Computed values

F diffusion within the Σ5 symmetric tilt grain boundary with (210) boundary plane and [001] tilt axis in fcc Rh
functional: RPBE
remark: the same calculation in r2SCAN missed its lab check
energy of the substitutional F above the most stable state of F there: 0.00 eV
energy of the interstitial F above the most stable state of F there: 0.06 eV

F interface diffusion at the Rh(111) ∥ β-Si₃N₄(0001) CSL interface, commensurate 25:3 interface supercell, rotated 30°, Si₃N₄ strained 2%/2%
functional: DFT-PBEsol
remark: the same calculation in r2SCAN missed its lab check; an idealized interface
energy of the substitutional F above the most stable state of F there: 0.01 eV
energy of the pair of substitutional F and a vacancy on Rh sites above the most stable state of F there: 0.18 eV

F interfacial diffusion along the coincidence boundary between Cu(111) and 3C-SiC(111) terminated by Si, commensurate 13:9 interface supercell, rotated 13.9°, SiC strained -1.4%/-1.4%
functional: DFT-PBEsol
remark: the same calculation in r2SCAN missed its lab check; an idealized interface
energy of the substitutional F above the most stable state of F there: 0.00 eV
energy of the pair of substitutional F and a vacancy on Cu sites above the most stable state of F there: 0.53 eV
energy of the interstitial F above the most stable state of F there: 1.06 eV

F diffusion along the coherent interface of Ir(111) with Ru(0001), matched at 1:1 surface cells, rotated by 0°, Ru strained by 0.5% and 0.5%
functional: DFT-r2SCAN
remark: this method missed its lab check; an idealized interface
energy of the substitutional F above the most stable state of F there: 0.00 eV
energy of the pair of substitutional F and a vacancy on Ir sites above the most stable state of F there: 0.60 eV
energy of the interstitial F above the most stable state of F there: 1.91 eV